First-principles data

CrGeO4 in I41md was studied in r²SCAN, where its shear modulus equals 138 GPa and its Young's modulus equals 352 GPa. monoclinic barium hexaselenohypodiphosphate in P21/c was studied in r²SCAN, where its shear modulus equals 12 GPa and its Young's modulus equals 31 GPa.